## (100) GdF₃ surface (space group Pnma), d_slab = 9.8 Å
HSEsol results
theoretical E_gap: 7.56 eV
experiment: GdF3 (Pnma): band gap = 11.0 eV (film)

## pyrite-type PtN₂, Zr dopant on a Pt site (Zr(Pt)), 1-in-8 replacement
GGA-PBEsol results
ΔE_sub: -1.88 eV

## Ba₂Ta₂O₇ (space group C2/m)
revTPSS results
remark: doubtful: it includes the strain energy of another functional's geometry
formation energy: -2.88 eV per atom

## RhPd5 (space group P4/mmm), (101) surface, 5.3 Å film
HSE06 hybrid DFT results
N(E) within ~0.2 eV of EF: 0.946 states/eV per atom

## TlGe₃SbTe₅ (space group Cm), neutral antisite Sb on the Te sublattice (Sb(Te)) (site 1 of 5), supercell of 30 atoms
GGA-PBEsol results
theoretical maximum bandgap in the neighbourhood of the Fermi energy: 0.281 eV
theoretical HOMO-LUMO energy gap ΔEHL: 0.000 eV

## (110) HfTaMn₂ surface (space group P4/mmm), d_slab = 8.7 Å
HSE06 hybrid DFT results
theoretical E_gap: 0.00 eV

## cubic CaSiO3 perovskite (space group Pm-3m), Be substituting for Si, 1 in 7
GGA-PBEsol results
ΔE_sub: 4.48 eV

## TiW2Mn (space group F-43m), (110) surface, 6.5 Å film
rMS-RPBEl results
work function Φ: 4.58 eV

## (010) Zr₂NiCu surface (space group P2₁/m), d_slab = 6.2 Å
r2SCAN meta-GGA results
⟨dNN⟩: 2.575 Å
z_max − z_min of the slab's atomic positions: 4.388 Å
shortest interatomic distance d_min: 2.480 Å

## CaLa₂O₄ (space group Fd3̄m), N dopant on an O site (N(O)), 1-in-32 replacement
r2SCAN meta-GGA results
theoretical maximum bandgap in the neighbourhood of the Fermi energy: 3.059 eV

## (010) Pb₂HgO₂Cl₂ surface (space group C2/m), d_slab = 3.9 Å
GGA-PBEsol results
E_vac − E_CBM: 3.18 eV

## (112̄0) CuAl₃ surface (space group R3̄m), d_slab = 5.6 Å
GGA-PBEsol results
work function Φ: 4.27 eV

## Ta5Pt (space group C2/m), (110) surface, 12.7 Å film
HSE06 hybrid DFT results
theoretical E_gap: 0.00 eV

## KMnCl3 (space group P-1), neutral Cl vacancy (site 3 of 3), 30-atom cell
r²SCAN+rVV10 results
remark: doubtful: the run may have ended in a false, metastable or unconverged electronic or spin state
theoretical maximum bandgap in the neighbourhood of the Fermi energy: 2.174 eV
theoretical HOMO-LUMO energy gap ΔEHL: 0.685 eV

## NbVP (space group P31m), Mn dopant on a vanadium site (Mn(V)), 1-in-9 replacement
r²SCAN-L results
remark: doubtful: it includes the strain energy of another functional's geometry
ΔE_sub: 0.35 eV

## (110) ZrPbO₄ surface (space group I4₁/a), d_slab = 7.4 Å
r²SCAN+rVV10 results
ionization energy: 6.49 eV